Within evGW0, orthorhombic SiSe2 (Ibam) (on the r2SCAN+rVV10 structure) is found to have a theoretical least direct gap of 3.93 eV.